We ran SCAN on the chalcopyrite zinc tin arsenide (110) surface [I-42d, #122] (d_slab = 8.3 Å) and found that its conduction band minimum below the vacuum level is 4.46 eV.
We ran HSE06@PBE on the ordered Hf0.5Zr0.5O2 (010) surface [Pc, #7] (d_slab = 15.1 Å) and found that its conduction band minimum below the vacuum level is 2.95 eV.
When the (11-20) surface of In5PAs2Sb2 [R3m] (8.9 Å film) is calculated with LDA, the conduction band minimum below the vacuum level is 4.24 eV.
When the (010) surface of GeSiO4 [Pmn21] (17.3 Å film) is calculated with PBEsol, the conduction band minimum below the vacuum level is 5.28 eV.
When the (0001) surface of GaP [R-3m] (6.4 Å film) is calculated with rSCAN, the conduction band minimum below the vacuum level is 3.07 eV. Measurements on GaP (cubic, F-43m) find an electron affinity of 4 eV.
We ran PBE on the (100) surface of In2AlSb3 [I-4m2] (6.9 Å film) and found that its conduction band minimum below the vacuum level is 4.48 eV.
We ran HSE06@PBE on a neutral vacancy on the Te sublattice (next to 2 Bi and 1 In) in a sheet of Bi2InSbTe6 (20-atom host supercell) (remark: doubtful) and found that its conduction band minimum below the vacuum level is 4.46 eV.
We ran PBEsol on the Al3As2Sb (11-20) surface [P3m1, #156] (d_slab = 6.2 Å) and found that its conduction band minimum below the vacuum level is 5.10 eV.
We ran PBE on the (110) surface of Li3Sb [Fm-3m] (18.5 Å film) and found that its conduction band minimum below the vacuum level is 3.00 eV. Experimentally, Li3Sb (hexagonal, P63/mmc) has an electron affinity of 2.9 eV (n-type).
We ran HSE06 on the 2H-silicon carbide (10-10) surface (10.7 Å layer with hydrogen surface passivation) and found that its conduction band minimum below the vacuum level is 1.87 eV.
We ran PBEsol on the InGaO3 (0001) surface [R-3, #148] (d_slab = 4.8 Å) and found that its conduction band minimum below the vacuum level is 4.05 eV.
We ran PBE on the NaLaOSe (11-20) surface [R3m, #160] (d_slab = 16.0 Å) and found that its conduction band minimum below the vacuum level is 2.26 eV.